Simulation summary

| Formula | Space group | Case | Method | Cleaving energy [J m⁻²] |
|---|---|---|---|---|
| WMo3Se4Te4 | Cm | sheet, 3 layers | rVV10 | 0.5 |
| Sn3Se3S | P2_1/m | 2D form, number of layers: 2 | r²SCAN+rVV10 | 0.5 |